DFT results

With PET-OMat-S (machine-learned potential), we obtain for HfZrNbN3 (P3m1) (remark: without LO-TO splitting) a highest phonon wavenumber at q = 0 (without LO–TO splitting) of 520 cm⁻¹.
With GGA-PBEsol, we obtain for Pt6CuAl (P4/mmm) a density of states within about 0.2 eV of the Fermi energy of 0.902 states/eV per atom.
Calculations on ordered Al0.5Ga0.5N (P3m1) with HSE yield a calculated bandgap of 4.41 eV.
With TPSS, we obtain for hübnerite (MnWO4) (ferromagnetic order) a net spin moment of 0.83 Bohr magnetons per atom.
Calculations on Sr2HfPbO6 (Fm-3m) (pressure: 3 GPa) with r²SCAN yield a cell volume per atom of 14.2 Å³/atom.
With GGA-PBEsol, we obtain for NiAl7 (P-6m2) (+1.5% biaxial strain parallel to (0001)) a lattice strain Δd/d0 of the (0001) planes of -0.935 %.
Calculations on VSnSe2S2 (P3m1) with r²SCAN yield a calculated bandgap of 0.00 eV.
With r²SCAN, we obtain for zinc-blende CdSe (F-43m) a bulk modulus B of 52 GPa. In the lab, CdSe (P63mc) shows a bulk modulus of 53.2 GPa (ultrasonics).
With HSE, we obtain for SrSnTi2O6 (Amm2) a calculated bandgap of 2.79 eV.
Calculations on LiMg6MnO8 (P4/mmm) (-1% biaxial strain parallel to (100)) with PET-OMat-S (machine-learned potential) yield a cell volume per atom of 9.5 Å³/atom.
Calculations on Pt3Zn3Sb2 (Pmm2) (pressure: 2 GPa) with GGA-PBEsol yield a calculated bandgap of 0.00 eV.
Calculations on forsterite (Mg2SiO4) (Pnma) with SevenNet-0+D3(BJ) (machine-learned potential) yield a ΔEf of -2.94 eV per atom. In experiments on it, the formation enthalpy is -2177 kJ/mol (forsterite, 298.15 K).
With GLLB-SC, we obtain for Ca2PI (R-3m) an electron band mass of 0.49 m_e.
Calculations on ordered Hf0.5Zr0.5WP2 (Pmm2) (-2.25% biaxial strain parallel to (010)) with CHGNet 0.3.0 (machine-learned potential) yield a cell volume per atom of 16.1 Å³/atom.
Calculations on Ta3MoC4 (Pm-3m) with GGA-PBE yield a ν_VRH of 0.231, a polycrystalline longitudinal sound velocity of 6.889 km/s, a transverse elastic wave velocity in the polycrystal of 4.077 km/s and an elastic-constant Debye temperature TD of 603.9 K.
With GGA-PBE, we obtain for ordered Mg0.5Zn0.5WO4 (P2) (+1% biaxial strain parallel to (001)) an a-axis lattice constant of 4.786 angstrom, a b of 5.838 angstrom, a cell length c of 4.946 angstrom, a mass density of 7.034 g/cm³, an avg. NN distance rNN of 1.893 angstrom and a min. Mg–1NN distance of 2.079 angstrom.